Calculated properties

- Ge (germanium), substitutional Bi atom (BiGe), in the growth that favours it most, with chemical potentials relative to the elements of 0 eV for Bi and 0 eV for Ge: r²SCAN with HSE06 band edges (remark: an unsure finite-size correction; not checked against measurements) formation energy in the +1 charge state with the Fermi level at the valence band maximum 0.89 eV, formation energy in the -1 charge state with the Fermi level at the valence band maximum 2.82 eV, formation energy with the Fermi level at midgap 1.27 eV
- InSb (indium monoantimonide), P interstitial (Pᵢ), in the growth that favours it most, with chemical potentials relative to the elements of -0.3 eV for P: r²SCAN+rVV10 with HSE06 band edges (remark: an unsure finite-size correction; a lower state may be missing; not checked against measurements) formation energy in the +1 charge state with the Fermi level at the valence band maximum 2.15 eV, formation energy in the -1 charge state with the Fermi level at the valence band maximum 3.35 eV, formation energy with the Fermi level at midgap 2.33 eV
- Si (elemental silicon), Al interstitial (Alᵢ), in the growth that favours it most, with chemical potentials relative to the elements of 0 eV for Al: r²SCAN with HSE06 band edges + a hydrogenic model with r²SCAN's band mass (remark: a lower state may be missing; not checked against measurements) formation energy in the 0 charge state with the Fermi level at the valence band maximum 3.33 eV
- rhombohedral lanthanum aluminium oxide, H incorporated on the O sublattice (HO), in the growth that favours it most, with chemical potentials relative to the elements of -0.71 eV for H and -5.6 eV for O: r²SCAN with HSE06 band edges (remark: not checked against measurements) formation energy in the +1 charge state with the Fermi level at the valence band maximum -3.58 eV, formation energy in the -1 charge state with the Fermi level at the valence band maximum 7.74 eV, formation energy with the Fermi level at midgap -0.92 eV